DFT results

InGaZnO$_{4}$ in the amorphous state, O atom (bonded to 1 In, 1 Ga and 1 Zn; 3.04 Å from the defect) at an O vacancy (charge 0; the missing O was bonded to 1 In, 1 Ga and 1 Zn; nearest metals Ga at 1.7 Å, Zn at 1.8 Å, In at 2.4 Å, Zn at 3.2 Å and In at 3.4 Å); HSE06 on r²SCAN geometries (remark: such values missed their lab check; a learned potential made the glass; the sign means little, as η is near 1); ¹⁷O NMR quadrupolar coupling parameter C_Q: -5.66 MHz
Rh in Fm-3m, Cd on Rh's site at the intrinsic stacking fault on (111); r2SCAN meta-GGA (remark: this method missed its lab check); Δγ per 1% of sites (dilute random solution estimate): -9.2 mJ/m²
amorphous mixed oxide of indium, gallium and zinc in the atomic proportions 1:3:2, Zn atom (bonded to 4 O; 3.28 Å from the defect) at an O vacancy holding one H (charge +1; as H on metal; the missing O was bonded to 2 Ga and 1 Zn; nearest metals Ga at 1.7 Å, Zn at 1.9 Å, Ga at 2.1 Å, Ga at 2.9 Å and In at 3.5 Å); HSE06 on r²SCAN geometries (remark: such values missed their lab check; a learned potential made the glass); ⁶⁷Zn NMR quadrupolar coupling parameter C_Q: 23.2 MHz
YCu in Pm-3m; RPBE + Boltzmann transport with electron-phonon scattering (remark: the same calculation in r2SCAN missed its lab check on Hall coefficients for a constant mean free path); ordinary Hall coefficient R$_{0}$ in the weak-field limit at 295 K (negative for electron-like carriers): 1.83 ×10⁻¹⁰ m³/C; μ$_{Hall}$ (T = 295 K, e-ph scattering only): 11 cm² V⁻¹ s⁻¹
HfO2 in Pca21, As on O's site, on the 4a site with 3 Hf + 1 O neighbours at a mean 2.21 Å; HSE06 hybrid DFT (remark: an unsure finite-size correction; the host's gap may be too narrow; not checked against measurements); (5+/3+) transition level above the valence band: 2.28 eV; (5+/3+) transition level below the conduction band: 3.79 eV
the Σ17 (410)[001] symmetric tilt grain boundary in fluorite CoSi2; r2SCAN meta-GGA (remark: not checked against measurements; may include another fault beside the boundary; a lower structure may exist); work of separation, W$_{sep}$: 3.36 J/m2
wurtzite Al0.75Sc0.25N with Mg on 4.17% of the cation sites and Si on 4.17% of the cation sites, stress-free, one quasi-random Al32Sc12Si2Mg2N48 cell; r2SCAN meta-GGA; c-axis longitudinal acoustic velocity with piezoelectric stiffening: 9.31 km s⁻¹
adsorbed MoO$_{2}$Cl$_{2}$ on clean anatase-TiO$_{2}$(101), 0.86 intact molecules per nm²; RPBE-D3//r²SCAN+rVV10 (remark: not checked against measurements; partly dissociated, with a bond stretched by over 18%); adsorption energy, defined as E(adsorbate/surface) − E(surface) − E(free adsorbate): -1.43 eV
hafnon (hafnium(IV) silicate), Ru interstitial defect; DD-RSH-CAM (remark: a lower state may be missing; less sure for a partly filled d or f shell; this method missed its lab check); (4+/3+) transition level above the valence band: 1.42 eV; (4+/3+) transition level below the conduction band: 7.44 eV; (3+/2+) triple donor level above the valence band: 2.68 eV; (3+/2+) triple donor level below the conduction band: 6.18 eV; (2+/1+) double donor level above the valence band: 5.10 eV; (2+/1+) double donor level below the conduction band: 3.76 eV
a single Mo adatom on Mo(110) with Si in a quarter of its top layer; r²SCAN+rVV10 (remark: not checked against measurements; the added element's arrangement is assumed); lowest hopping diffusion barrier: 0.910 eV; exchange diffusion barrier with a surface atom: 0.853 eV
Ga$_{8}$Rh$_{3}$Y$_{3}$ in Immm, structure optimized with r2SCAN, axes chosen so that c > b > a; LAK; ballistic conductance per unit area across the (001) plane: 0.269 ×10¹⁵ S/m²; ballistic conductance per unit area across the (100) plane: 0.390 ×10¹⁵ S/m²; ballistic conductance per unit area across the (010) plane: 0.412 ×10¹⁵ S/m²; ballistic conductance per unit area across the (110) plane: 0.396 ×10¹⁵ S/m²; ballistic conductance per unit area across the (101) plane: 0.387 ×10¹⁵ S/m²; ballistic conductance per unit area across the (011) plane: 0.373 ×10¹⁵ S/m²
zincblende GeSi, Rh incorporated on the Si sublattice, ordered alloy, q = -1; r2SCAN meta-GGA (remark: metastable, as the same atoms form a lower defect); Bader charge of one Ge atom 2.3 Å from the defect center: -0.15 e; q$_{Bader}$(Ge) for one atom 2.4 Å from the defect center (lower of 2 distinct values at this distance): -0.24 e; average Bader charge of 2 Ge atoms 2.4 Å from the defect center (higher-valued of 2 types at that distance): 0.03 e; mean Bader charge per atom for 4 Si atoms lying 3.7 Å from the defect center: 0.32 e; mean Bader charge per atom for 2 Si atoms lying 3.9 Å from the defect center: 0.31 e; mean Bader charge per atom for 2 Si atoms lying 4.0 Å from the defect center: 0.32 e
cubic aluminum monophosphide, Cu incorporated on the Al sublattice, charge state -2, free-carrier scattering neglected, defect concentration 1 × 10²⁰ cm⁻³; PBEsol (partly with r²SCAN force constants) + T-matrix and Boltzmann transport (remark: the same calculation in r2SCAN missed its lab check on dopants that give free carriers; the defect's scattering is probably a little low); phonon thermal conductivity at 300 K with mean free paths limited to 20 nm by boundary scattering: 8.95 W/(m·K); phonon thermal conductivity at 300 K with mean free paths limited to 100 nm by boundary scattering: 17.2 W/(m·K); phonon thermal conductivity at 300 K with mean free paths limited to 1000 nm by boundary scattering: 29.2 W/(m·K)
fluorite AuAl2(110) under a thin melt-quenched SiO2 layer, 39 atoms/nm² layer, averaged over 2 samples, 153 Å² surface cell; PBEsol + Boltzmann transport (remark: the same calculation in r2SCAN missed its lab check on pure metals; a learned potential made the layer; the bare face reconstructs in this cell); diffuse scattering fraction 1 - p (0 for specular scattering): 0.834; dρ/d(1/t) per surface in the thick-film limit, averaged over transport directions: 14.65 μΩ cm nm; dρ/d(1/t) per surface in the thick-film limit, J ∥ [1$\bar{1}$0]: 14.49 μΩ cm nm; dρ/d(1/t) per surface in the thick-film limit, J ∥ [001]: 14.80 μΩ cm nm
the aqueous cleavage of the Si-N bond of Si(OPO(OH)2)(OH)2-NHSiH3 (a cluster model of nitride in phosphoric acid) by water, 3 further explicit waters, in pure water, associative path; B3LYP-D4/C-PCM (remark: this method missed its lab check; ωB97M-V's Si-N barriers are far below those from measured etch rates); G(top) − G(bottom) at 25 °C for the two points that set the ωB97M-V barrier: 41.4 kJ mol⁻¹
sinoite (disilicon dinitride oxide), N vacancy, charge +2, spin 1/2, about C1 symmetry, nucleus: Si with 1 O at 1.67 Å and 3 N at 1.71 to 1.72 Å, 5.17 Å from the atom with the most spin; DD-PBE0 on HSE06 geometries (remark: this charge is never the stable one); net spin within the atom's Voronoi cell: 0.004 electrons
Al$_{2}$La in Fd$\bar{3}$m, La on Al's site paired with interstitial Al, most stable of the geometries considered; PBEsol + dilute-defect thermodynamics with r²SCAN vibrations (remark: not checked against measurements); base-10 logarithm of the equilibrium number of defects per lattice site at 400 °C in the stoichiometric compound: -29.0; log10 of the equilibrium defect site fraction (per lattice site) at 400 °C, 0.2 at.% Al excess: -34.7; log10 of the equilibrium defect site fraction (per lattice site) at 400 °C, 0.2 at.% La excess: -22.2
amorphous mixed oxide of indium, gallium and zinc in the atomic proportions 1:1:4, H atom (neighbours Zn at 1.77 Å (which has 4 O), Zn at 2.02 Å (4 O), In at 2.41 Å (5 O); nearest O at 2.36 and 2.50 Å) at interstitial H (charge 0; as H on metal; nearest metals Zn at 1.8 Å, Zn at 2.0 Å, In at 2.4 Å, Zn at 2.6 Å and In at 3.0 Å); r2SCAN meta-GGA (remark: a learned potential made the glass; the structure isn't a minimum in HSE06; this form is never the stable one in HSE06); ¹H isotropic hyperfine coupling constant: 588 MHz; smallest-magnitude principal value of the ¹H hyperfine tensor: 586 MHz; ¹H hyperfine coupling tensor principal component (intermediate in magnitude): 588 MHz; principal value of A(¹H) with the largest magnitude: 590 MHz
pristine C54 TiSi$_{2}$(001), surface Ti atom (bonded to H and 7 Si, and to C of the adsorbate; level with the adsorbate-free surface's top heavy atom) beside intact adsorbed SiMe3(NHSiMe3), surface coverage 0.64 nm⁻²; RPBE ΔSCF on r²SCAN+rVV10 geometries (remark: its lab check passed, but had no case like this; the thin slab distorts; the surface is metastable, as it has a lower form; its calibration, in a metal, may not carry over; a bond of the surface opens); Ti 2p3/2 XPS peak position on a Fermi-referenced binding-energy scale calibrated with one measured line: 453.91 eV
4H-carborundum, Nb incorporated on the Si sublattice, polytype 4H, cubic (k) Si site, charge state +1, N$_{def}$ = 1E20 cm^-3, direction-averaged, carrier scattering of phonons omitted; r²SCAN + T-matrix and Boltzmann transport (remark: this method missed its lab check on dopants that give free carriers); κ$_{L}$ (300 K, defect mass perturbation only): 195 W/(m·K)
Cu with native oxide, represented by Cu$_{2}$O(100) bearing 5.6 bridging OH/nm², compared to a-SiO$_{2}$ bearing 4.1 OH/nm², initial uptake of HfCl4 after the inhibitor butanethiol (100 Pa; a full layer wherever it stays), P$_{prec}$ = 10 Pa; transition-state theory on r²SCAN+rVV10 (no better than guessing on published processes) (remark: this method missed its lab check on sticking probabilities; first steps on ideal surfaces, not a film's selectivity; one patch of a glass that a learned potential made; the slab has a lower form; this approach missed its lab check on selectivity; uptake on oxidised Cu may be too low); decimal log of the ratio of uptake rates on oxidized Cu and on SiO$_{2}$ at 150 °C: -43.4; decimal log of the ratio of uptake rates on oxidized Cu and on SiO$_{2}$ at 250 °C: -35.9; decimal log of the ratio of uptake rates on oxidized Cu and on SiO$_{2}$ at 350 °C: -30.7
interstitially incorporated O$_{2}$ molecule in amorphous indium-zinc oxide (In:Zn molar ratio of 1:5), at the edge of a void, where it stays an S = 1 O$_{2}$ molecule at net charge 0, one O with no metal neighbor and the other attached to Zn at 2.27 Å; HSE06 hybrid DFT (remark: a learned potential made the glass; not checked against measurements, and a related check on crystals missed; one site in one model); (0/2-) transition level below the conduction band: 0.94 eV; (0/1-) acceptor level below the conduction band: 0.92 eV; (1-/2-) double acceptor level below the conduction band: 0.97 eV
amorphous Ga-Zn oxide (Ga:Zn = 1:5), Zn atom (with a share of the trapped electrons; neighbours O at 1.92, 1.96 and 2.31 Å; nearest metal Ga at 2.60 Å; 1.61 Å from the defect) at an O vacancy (charge 0; the missing O was bonded to 1 Ga and 2 Zn; nearest metals Ga at 1.6 Å, Zn at 1.6 Å, Zn at 1.7 Å, Zn at 3.2 Å and Ga at 3.3 Å); r²SCAN ΔSCF (remark: not checked against measurements; a learned potential made the glass); Zn 2p core-level binding energy shift relative to the Zn average in the defect-free film: 0.40 eV
Sn–Cl bond scission on electron attachment to gas-phase SnCl giving Sn⁻ and neutral Cl; r²SCAN-D4//ωB97X-D3(BJ) (remark: not checked against measurements); thermochemical threshold E$_{th}$(0 K): 2.60 eV